Q: What does r2SCAN meta-GGA give for GaScCa [Pnma]?
A: The magnitude of the Sc quadrupole coupling constant is 7.65 MHz, the max. NQR freq. (Sc) is 1.60 MHz, the principal EFG component Vzz at the Ga site is -1.84 ×10²¹ V/m², the asymmetry parameter of the electric field gradient at Ga is 0.26, the magnitude of the Ga quadrupole coupling constant is 7.61 MHz and the max. NQR freq. (Ga) is 3.85 MHz.

Task: estimate the r2SCAN meta-GGA result for Al6Sr4O12S [I-43m].
Answer: magnitude of the Al quadrupole coupling constant 3.83 MHz, max. NQR freq. (Al) 1.15 MHz, principal EFG component Vzz at the O site 2.29 ×10²¹ V/m², asymmetry parameter of the electric field gradient at O 0.58, magnitude of the O quadrupole coupling constant 1.42 MHz and max. NQR freq. (O) 0.402 MHz